Calculated properties

## CFe2LaZn2 (space group P4/mmm)
PET-OMat-S (machine-learned potential) results
lowest optical phonon frequency at Γ (imaginary shown as negative): 136.7 cm^-1

## Cd2GaZr5 (space group I4/mcm)
PET-OMat-S (machine-learned potential) results
lowest optical phonon frequency at Γ (imaginary shown as negative): -27.70 cm^-1

## Ba2BiO2SbTe3 (space group Cm)
MACE-MPA-0 (machine-learned potential) results
lowest optical phonon frequency at Γ (imaginary shown as negative): 44.26 cm^-1

## AuSnZr (space group P63/mmc)
PET-OMAD-S (machine-learned potential) results
lowest optical phonon frequency at Γ (imaginary shown as negative): -65.63 cm^-1

## CrTa2 (space group I4/mmm)
MACE-MPA-0 (machine-learned potential) results
lowest optical phonon frequency at Γ (imaginary shown as negative): 127.9 cm^-1

## As5B2Ga2In (space group R3m)
MACE-MPA-0 (machine-learned potential) results
lowest optical phonon frequency at Γ (imaginary shown as negative): 37.59 cm^-1

## Br5ITi2 (space group Amm2)
rVV10 results
lowest optical phonon frequency at Γ (imaginary shown as negative): 45.58 cm^-1

## AlCo8 (space group I4/mmm)
PET-OMat-S (machine-learned potential) results
lowest optical phonon frequency at Γ (imaginary shown as negative): 157.4 cm^-1